crystal & system & method & remark & copper 2p3/2 electron binding energy below the Fermi level after calibration against a single experimental peak [eV] & Cu 2p3/2 CLS relative to the substrate component [eV] \\
\hline
uncovered (111) face of copper & surface Cu atom (bonded to H and 9 Cu, and to Al of the adsorbate; 0.1 Å above the adsorbate-free surface's top heavy atom) beside intact adsorbed AlHMe2, at a coverage of 1.14/nm² & PBEsol ΔSCF on r2SCAN+rVV10 geometries & its lab check passed, but had no case like this & 933.18 & 0.37 \\